Calculated properties

Pb2RuNbO6 (P4/mmm); DFT-LDA; DOS near EF (about ±0.2 eV): 0.386 states/eV per atom; spin polarisation of the electronic states near the Fermi level: -19.75 %; largest atomic spin magnetic moment: 0.493 μB
HfPtSe2Te2 (Pm), lattice parameters set to HfZrSe2Te2 values; DFT-LDA; DOS near EF (about ±0.2 eV): 0.229 states/eV per atom
MgHgB4C4 (P2/m); DFT (PBE); DOS near EF (about ±0.2 eV): 0.295 states/eV per atom
Co4Al3Si (R3), +1.6% biaxial strain in the (0001) plane; DFT-LDA; DOS near EF (about ±0.2 eV): 0.862 states/eV per atom; spin polarisation of the electronic states near the Fermi level: -16.94 %; largest atomic spin magnetic moment: 0.512 μB
Cs (Im-3m), -2.4% uniaxial strain along [001]; DFT (r2SCAN); DOS near EF (about ±0.2 eV): 1.180 states/eV per atom; average Fermi velocity: 6.153 10⁵ m/s
Pt3PdGeSi3 (Pm), under uniaxial strain of -1.2% in the [010] direction; DFT (PBE); DOS near EF (about ±0.2 eV): 0.241 states/eV per atom
L10 AuCu (P4/mmm); WC; DOS near EF (about ±0.2 eV): 0.307 states/eV per atom; average Fermi velocity: 10.66 10⁵ m/s
TaNb2CN2 (C2); DFT (PBEsol); DOS near EF (about ±0.2 eV): 0.436 states/eV per atom; polarization-averaged intraband plasma energy: 4.161 eV; product of resistivity and electron mean free path, averaged over directions: 11.75 10⁻¹⁶ Ω m²
LaPd3B (Pm-3m), P = 16 GPa; DFT (PBEsol); DOS near EF (about ±0.2 eV): 0.901 states/eV per atom
InBSb2 (R3m), P = 3 GPa; DFT (PBEsol); DOS near EF (about ±0.2 eV): 0.283 states/eV per atom; average Fermi velocity: 5.296 10⁵ m/s
TiMoCo6 (P-6m2); DFT (PBEsol); DOS near EF (about ±0.2 eV): 0.895 states/eV per atom
PtCu2Al3 (Fmm2), P = 4.5 GPa; DFT-LDA; DOS near EF (about ±0.2 eV): 0.345 states/eV per atom
CoPt2NiGe4 (Pm), +1.6% [100] uniaxial strain, lateral dimensions fixed; LAK; DOS near EF (about ±0.2 eV): 0.338 states/eV per atom
Hf2NS (Pmm2); DFT-LDA; DOS near EF (about ±0.2 eV): 0.462 states/eV per atom; average Fermi velocity: 3.812 10⁵ m/s
Co5Ge2Si3 (C2/m), +1.5% biaxial strain in the (001) plane; DFT (r2SCAN); DOS near EF (about ±0.2 eV): 0.313 states/eV per atom; spin polarisation of the electronic states near the Fermi level: 1.94 %; largest atomic spin magnetic moment: 0.950 μB
Ni3ISn2N (R3m); rSCAN; DOS near EF (about ±0.2 eV): 0.438 states/eV per atom
TiWN2 (R-3m), at 6 GPa; r2SCAN+rVV10; DOS near EF (about ±0.2 eV): 0.488 states/eV per atom; average Fermi velocity: 6.282 10⁵ m/s
Pb2NBr (R-3m), lattice parameters set to Pb2NI values; DFT-LDA; DOS near EF (about ±0.2 eV): 0.147 states/eV per atom
AgAl3 (P4/mmm), -3% (001) biaxial strain, out-of-plane dimension fixed; DFT-LDA (remark: doubtful); DOS near EF (about ±0.2 eV): 0.340 states/eV per atom; average Fermi velocity: 9.882 10⁵ m/s
VSeTe (P-6m2); DFT (PBE); DOS near EF (about ±0.2 eV): 0.550 states/eV per atom; spin polarisation of the electronic states near the Fermi level: -27.24 %; largest atomic spin magnetic moment: 0.836 μB
CdBi5 (P-62m), at 6 GPa; DFT (r2SCAN) (remark: doubtful); DOS near EF (about ±0.2 eV): 0.513 states/eV per atom
Si4GeC3 (P-43m), -3% (001) biaxial strain, out-of-plane dimension fixed; DFT (PBE); DOS near EF (about ±0.2 eV): 0.124 states/eV per atom; elastic strain energy: 27.48 meV/atom; average in-plane stress (tensile positive): -12.19 GPa
LiMg3 (Fm-3m); DFT (PBE); DOS near EF (about ±0.2 eV): 0.323 states/eV per atom; average Fermi velocity: 10.13 10⁵ m/s
ZrRuSi (P-62m), +3% (11-20) biaxial strain; DFT (PBE); DOS near EF (about ±0.2 eV): 0.466 states/eV per atom; elastic strain energy: 28.83 meV/atom; average in-plane stress (tensile positive): 8.997 GPa